DFT results

Within GAM, Pb4Se2TeS (Cm) is found to have a volume of 34.2 Å³/atom.

L12 VIr$_3$ was studied in r²SCAN, where its lattice constant a equals 3.809 Å, its density equals 18.85 g/cm³, its mean distance to the nearest neighbour equals 2.694 Å, its shortest distance from Ir to its first shell of neighbours equals 2.694 Å and its longest distance from Ir to its first shell of neighbours equals 2.694 Å. Experimentally, it has a = 3.812 Å (L1_2).

orthorhombic CuGeO3 (Pmma) (-1% biaxial strain in the (001) plane) was studied in PBEsol+SOC (remark: not the ground state), where its largest spin moment on one atom equals 0.610 μB and its largest orbital moment on one atom, in size equals 0.055 μB.

Within HSE06+D3, hexagonal aluminum monosulfide (P6$_3$/mmc) (at 3 GPa) is found to have a lattice constant a of 3.499 Å, a lattice constant c of 15.25 Å, a density of 2.425 g/cm³, a mean distance to the nearest neighbour of 2.280 Å, a shortest distance from S to its first shell of neighbours of 2.280 Å and a longest distance from S to its first shell of neighbours of 2.280 Å.

Within r2SCAN+rVV10, trigonal HfNbVN$_3$ (P312) is found to have a calculated band gap of 0.00 eV.

cubic tungsten(VI) oxide (ε$_{biax}$ = +3.6% in the (111) plane) was studied in DD-PBE0, where its calculated smallest direct gap equals 2.225 eV. Measurements on unstrained WO3 (P21/c) find a smallest direct gap of 3.5 eV (direct optical gap, photoelectrochemical).

Within DD-r2SCANH, monoclinic NaMgCuSe$_2$ (P2/c) is found to have a calculated band gap of 3.82 eV.

Within HSE06, zincblende lithium fluoride is found to have a density of 2.152 g/cm³, a mean distance to the nearest neighbour of 1.866 Å, a lattice constant a of 4.310 Å and a mean distance from the F site to its 4 nearest neighbours of 1.866 Å. When LiF (NaCl type, Fm-3m) is measured, the density is 2.64 g/cm³.

Within BEEF-vdW, hexagonal MoTaAlC (P6$_3$mc) is found to have an energy of formation of -0.36 eV/atom.

Ruddlesden-Popper Ba2SnO4 (I4/mmm) (-1% uniaxial strain along [110]) was studied in HSE06, where its calculated band gap equals 4.41 eV.

Within PBEsol, orthorhombic Co$_2$RhNi$_3$Cd$_6$ (Immm) (in the unit cell of Co$_2$RhNi$_3$Zn$_6$) is found to have a lowest optical phonon at the zone centre (negative if imaginary) of 63.61 cm⁻¹.

Within r²SCAN, tetragonal W$_2$AlSi$_3$ (P4mm) is found to have a resistivity from phonons at 300 K (in the basal plane) of 18.71 μΩ cm, a resistivity from phonons at 300 K (along c) of 56.13 μΩ cm, an electron-phonon coupling constant λ of 0.271 and an electrons' mean free path at 300 K of 8.275 nm.